Calculated properties

Formula	Symmetry	System	Functional	Lattice thermal conductivity (a) [W/(m K)]	Lattice thermal conductivity (b) [W/(m K)]	Lattice thermal conductivity (c) [W/(m K)]
CaCoO$_{7}$P$_{2}$	#2	at a temperature of 300 K	r2SCAN+U	1.6	2.1	2.0
MnO$_{6}$TeZn	#163	at a temperature of 300 K	r2SCAN+U	10	10	5.0